First-principles data

[rVV10] 1T-VSe₂ in No. 164: D(E) averaged from about 0.4 eV below to about 0.4 eV above E_F = 0.702 states/eV per atom, spin polarisation of the electronic states near the Fermi level = 28.44 %, largest atomic spin magnetic moment = 0.842 μ_B
[DFT (r2SCAN)] Sc4CoCu3 in P4/mmm, (110) surface, 8.9 Å film (remark: doubtful): work function = 3.63 eV
[DFT (r2SCAN)] AlGa₄As₄Sb in No. 160, Zn atom occupying an Al lattice site, 1 in 4: substitutional energy = 0.85 eV
[DFT (PBEsol)] Nb3Cu2 in I4/mmm, Hf substituting for Nb (next to 2 Cu and 12 Nb), 1 in 15: D(E) averaged from about 0.4 eV below to about 0.4 eV above E_F = 0.646 states/eV per atom
[DFT (r2SCAN)] Zn₂Ba in No. 74: D(E) averaged from about 0.2 eV below to about 0.2 eV above E_F = 0.571 states/eV per atom
[hybrid DFT (HSE06)] CrHfSi in No. 62 (remark: doubtful: it includes the strain energy of another functional's geometry): heat of formation = -0.32 eV/atom
[DFT (r2SCAN)] MgTiZn in P4/nmm, Cu substituting for Mg, 1 in 8: lattice parameter a = 3.144 Å, length of lattice vector c = 10.25 Å, average bond length at the dopant site (13 nearest neighbors) = 2.954 Å, relative change in volume per atom = -3.468 %
[PET-MAD-S 1.6 (machine-learned potential)] Au₂Nb(001) surface in No. 63, 7.2 Å film: surface energy = 1.34 J m-2
[DFT (r2SCAN)] NiPdPtFe in No. 119, neutral Pt on the Pd site, 32-atom cell, from the pure elements: defect formation energy = -0.37 eV
[WC] CuHfSc(100) surface in No. 129, 4.7 Å film: calculated energy band gap = 0.00 eV
[rigid-ion Morse (force field)] ordered Mg₀.₇₅Zn₀.₂₅O in No. 8: volume per atom = 12.0 Å3/atom
[DFT (PBEsol)] SnLiBr₃ in No. 2, S atom occupying a Br lattice site (next to 1 Li), 1 in 18 (remark: doubtful: it relaxed to a cell whose proportions differ from the given one's by over 8%): net spin magnetisation per cell = 1 μ_B, largest atomic spin magnetic moment = 0.213 μ_B
[DFT (r2SCAN)] InAlW₂O₈ in No. 47: volume per atom = 11.2 Å3/atom
[DFT (PBEsol)] Ti₇HfC₄N₄ in No. 160, Bi atom occupying a Ti lattice site (site 6 of 7), 14.3% Bi (remark: doubtful): D(E) averaged from about 0.4 eV below to about 0.4 eV above E_F = 0.207 states/eV per atom
[DFT (PBEsol)] Ni3In in P63/mmc, Co substituting for Ni, 1 in 18: D(E) averaged from about 0.4 eV below to about 0.4 eV above E_F = 1.149 states/eV per atom, spin polarisation of the electronic states near the Fermi level = -26.00 %, net spin magnetisation per cell = 4.24 μ_B, largest atomic spin magnetic moment = 1.400 μ_B
[DFT (PBEsol)] IrRuSrO₆ in No. 149: calculated HOMO-LUMO gap = 0.000 eV
[r2SCAN+D3(BJ)] K2GeF6 in Fm-3m, (110) surface, 8.7 Å film: EA = 1.79 eV
[HSE06+D3] Bi₂BaO₄ in No. 166, two-dimensional structure, 2 layers: calculated direct band gap = 3.821 eV
[OFR2] Ni₂TiSi₆ in No. 164, neutral Ni vacancy defect, 36-atom cell, from the pure elements (remark: doubtful: it includes the strain energy of another functional's geometry): defect formation energy = 2.26 eV
[hybrid DFT (HSE06)] TaHfB₄ in No. 191, Zr atom occupying a Hf lattice site, 1 in 4: substitutional energy = -0.14 eV
[PET-OMat-S (machine-learned potential)] Sc₃GeN₂ in No. 194, neutral Sc vacancy defect (6-fold site), 36-atom cell, from the pure elements: defect formation energy = 4.46 eV
[hybrid DFT (HSE06)] PtAg2 in P2/m, (001) surface, 12.3 Å film: work function = 4.51 eV
[DFT (r2SCAN)] V₃S₅ in No. 1, neutral S vacancy defect (site 6 of 10), 32-atom cell (remark: doubtful): D(E) averaged from about 0.4 eV below to about 0.4 eV above E_F = 0.399 states/eV per atom, spin polarisation of the electronic states near the Fermi level = 20.86 %, net spin magnetisation per cell = 10.05 μ_B, largest atomic spin magnetic moment = 2.051 μ_B
[hybrid DFT (HSE06)] Ga₂La₅(001) surface in No. 15, 8.7 Å film: calculated energy band gap = 0.00 eV
[DFT (r2SCAN)] CoAgTe₂ in No. 166: volume per atom = 24.9 Å3/atom
[rev-vdW-DF2] GaPd₂La in No. 166 (remark: doubtful: it includes the strain energy of another functional's geometry): heat of formation = -0.82 eV/atom
[vdW-DF3-opt2] Sc₃Si₂ in No. 127, As atom occupying a Si lattice site, 1 in 12: D(E) averaged from about 0.4 eV below to about 0.4 eV above E_F = 0.906 states/eV per atom
[DFT (r2SCAN)] SrCuBi in P63/mmc, (11-20) surface, 9.2 Å film: EA = 3.06 eV
[r2SCAN+D3(BJ)-ATM] Ge8Ru2AsP7 in P1, close pair (remark: doubtful: it includes the strain energy of another functional's geometry): defect pairing energy (negative when pairing is favourable) = 0.004 eV
[DFT (r2SCAN)] K2NiF4-type TiSr₂O₄(100) surface, 3.9 Å film: surface energy = 0.95 J m-2
[hybrid DFT (HSE06)] Pd₂Pt₄V in No. 12, neutral vanadium on the Pt site (next to 3 Pd, 8 Pt and 1 V), 28-atom cell: D(E) averaged from about 0.4 eV below to about 0.4 eV above E_F = 0.650 states/eV per atom
[HSE12s] Al₂Ni₂Sc(100) surface in No. 129, 7.6 Å film: calculated energy band gap = 0.00 eV